Computed values

We ran B2GP-PLYP-D3(BJ)//ωB97X-D3(BJ) on the electron-induced dipolar dissociation of gaseous TaO(OH) into O⁻ and Ta(OH)⁺ (remark: not checked against measurements; a ground state's spin is unsure) and found that its minimum energy thermochemically required for the reaction at 0 K is 13.72 eV. When the gas-phase dissociative ionization e⁻ + Ga(O)Me → GaO + CH3⁺ + 2 e⁻ is calculated with ωB97M-V//ωB97X-D3(BJ) (remark: not checked against measurements), the minimum energy thermochemically required for the reaction at 0 K is 12.61 eV. When the gas-phase dissociative electron attachment e⁻ + NiOF → NiO⁻ + F is calculated with CCSD(T)//ωB97X-D3(BJ) (remark: not checked against measurements; some of this molecule's thresholds have a large triples correction; a ground state's spin is unsure), the minimum energy thermochemically required for the reaction at 0 K is 3.14 eV. We ran CCSD(T)//ωB97X-D3(BJ) on the gas-phase dissociative electron attachment e⁻ + TeMe(CF3) → TeMe + CF3⁻ (remark: not checked against measurements) and found that its minimum energy thermochemically required for the reaction at 0 K is 0.47 eV. We ran r2SCAN-D4//ωB97X-D3(BJ) on the gas-phase dissociative electron attachment e⁻ + Co(EtCp)H → CoH + EtCp⁻ (remark: not checked against measurements) and found that its minimum energy thermochemically required for the reaction at 0 K is 1.62 eV. When the gas-phase ion-pair formation e⁻ + GaBr3(PMe3) → GaBr2(PMe3)⁺ + Br⁻ + e⁻ is calculated with B2GP-PLYP-D3(BJ)//ωB97X-D3(BJ) (remark: not checked against measurements), the minimum energy thermochemically required for the reaction at 0 K is 6.54 eV. We ran PBE0-D3(BJ)//ωB97X-D3(BJ) on the gas-phase ion-pair formation e⁻ + Ir(C5Me5)(CO)2 → Ir(C5Me5)(CO)⁻ + CO⁺ + e⁻ (remark: not checked against measurements) and found that its minimum energy thermochemically required for the reaction at 0 K is 15.71 eV. When the gas-phase dissociative electron attachment e⁻ + GaCl(NEt2) → GaCl⁻ + NEt2 is calculated with PBE0-D3(BJ)//ωB97X-D3(BJ) (remark: not checked against measurements), the minimum energy thermochemically required for the reaction at 0 K is 0.53 eV. When the gas-phase ion-pair formation e⁻ + TiF4 → TiF3⁺ + F⁻ + e⁻ is calculated with r2SCAN-D4//ωB97X-D3(BJ) (remark: not checked against measurements), the minimum energy thermochemically required for the reaction at 0 K is 11.78 eV. We ran B2GP-PLYP-D3(BJ)//ωB97X-D3(BJ) on the gas-phase dissociative electron attachment e⁻ + MoCpCl(CO) → MoCl(CO)⁻ + Cp (remark: not checked against measurements) and found that its minimum energy thermochemically required for the reaction at 0 K is 2.80 eV. When the gas-phase dissociative ionization e⁻ + ZnH2 → ZnH⁺ + H + 2 e⁻ is calculated with B2GP-PLYP-D3(BJ)//ωB97X-D3(BJ) (remark: not checked against measurements), the minimum energy thermochemically required for the reaction at 0 K is 11.12 eV. We ran ωB97M-V//ωB97X-D3(BJ) on the gas-phase ion-pair formation e⁻ + SiH2(SMe2) → SiH2⁻ + Me2S⁺ + e⁻ (remark: not checked against measurements) and found that its minimum energy thermochemically required for the reaction at 0 K is 8.68 eV. We ran B2GP-PLYP-D3(BJ)//ωB97X-D3(BJ) on the gas-phase EI fragmentation VO(NH2)3 + e⁻ → [V(NH2)3]⁺ + O + 2e⁻ (remark: not checked against measurements) and found that its minimum energy thermochemically required for the reaction at 0 K is 13.74 eV. We ran ωB97M-V//ωB97X-D3(BJ) on the gas-phase dissociative ionization e⁻ + SiH(SiH3)2 → Si(SiH3)2⁺ + H + 2 e⁻ (remark: not checked against measurements) and found that its minimum energy thermochemically required for the reaction at 0 K is 10.80 eV. When the gas-phase dissociative electron attachment e⁻ + MoF5(NHMe) → MoF5 + NHMe⁻ is calculated with ωB97M-V//ωB97X-D3(BJ) (remark: not checked against measurements), the minimum energy thermochemically required for the reaction at 0 K is 1.59 eV. We ran r2SCAN-D4//ωB97X-D3(BJ) on the gas-phase dissociative ionization e⁻ + GaMe2Et → GaMe2⁺ + C2H5 + 2 e⁻ (remark: not checked against measurements) and found that its minimum energy thermochemically required for the reaction at 0 K is 8.74 eV.